rutile vanadium(IV) oxide (space group P4₂/mnm), (001) surface plane, d_slab = 4.2 Å; PBEsol; surface energy 1.7 J/m2